Formula & Space group & Case & Method & Remark & Hole conductivity effective mass (directional harmonic mean) [m_e] & observed \\
\hline
Se & P3121 & uniaxially strained by -1% along [11-20] & DFT-LDA & doubtful: the gap is so narrow that the bands may be inverted & 0.136 & unstrained Se (trigonal, P3121): hole mass 1.4 m_e (density-of-states) \\
ordered Si0.1Ge0.9 & Imm2 & - & DFT (PBEsol) & doubtful: the gap is so narrow that the bands may be inverted & 0.036 & - \\